Calculated properties

tetragonal (P4mm) PbTiO<sub>3</sub>(001) sandwiched between short-circuited Pt(001) electrodes, 17 cation planes thick, ending in TiO2, fcc Pt strained to fit the film, abrupt single-domain model, with Sn in place of all the outermost cations at its top interface, polarized away from the top interface | PBEsol on r²SCAN+rVV10 geometries (remark: not checked against measurements) | out-of-plane electric field in the film (negative when opposite to the polarization): -0.9 MV/cm